First-principles data

DFT (r2SCAN) run on zinc-blende boron monophosphide (space group F-43m), Sb on the B site, electrically neutral (remark: rough, as its electronic state depends on the k-points) finished: dNN(Sb–P) = 2.40 angstrom, Sb–P stretching force constant for the nearest P atom = 14.0 eV/Å², d(Sb–P) for the 2nd–4th nearest P atoms = 2.40 angstrom, Sb–P stretching force constant for the 2nd to 4th nearest P atoms = 11.7 eV/Å²